Simulation summary

MS-PBEl gives Ca2N2S (space group C2/c) an electronic density of states near the Fermi level (within about 0.2 eV) of 0.468 states/eV per atom.